First-principles data

compound & symmetry & system & theory & remark & result & expt. \\
\hline
ScLiGaAl & Pmmm & - & DFT (PBEsol) & - & mean density of states in a window of roughly ±0.2 eV centred on EF 0.500 states/eV per atom; average band velocity magnitude at EF 4.932 10⁵ m/s; arithmetic mean of the Voigt and Reuss shear moduli 45.31 GPa; Hill Young's modulus EH 111.3 GPa; Hill-averaged Poisson ratio 0.228; polycrystalline longitudinal elastic wave velocity vl 5.924 km/s & - \\
Hf₂SbS & No. 160 & - & BLYP & - & mean density of states in a window of roughly ±0.2 eV centred on EF 0.592 states/eV per atom; average band velocity magnitude at EF 4.934 10⁵ m/s & - \\
Mg₂Hf₂As₃P & No. 6 & - & r2SCAN meta-GGA & - & calculated bandgap energy 0.00 eV & - \\
rock-salt TlBr & No. 225 & - & PBEsol+SOC & without LO-TO splitting & highest optical phonon frequency at Γ 57 1/cm & TlBr (Pm-3m): zone-centre TO phonon 43 cm⁻¹ (infrared reflectivity oscillator fit) \\
Mg₂CoZn₂In & No. 12 & - & HSE06 hybrid DFT & - & calculated bandgap energy 0.00 eV & - \\
Ag₃NbSeTe₃ & No. 160 & - & DFT (PBEsol) & - & K0 25 GPa & - \\
Zn4As2IBr & I-4 & -0.8% biaxial strain in the (100) plane & r2SCAN meta-GGA & without LO-TO splitting & highest optical phonon frequency at Γ 298 1/cm & - \\
ZrIrLiAl & No. 216 & with the lattice vectors of ZrIrCuAl & SevenNet-l3i5 (machine-learned potential) & without LO-TO splitting & highest optical phonon frequency at Γ 346 1/cm & - \\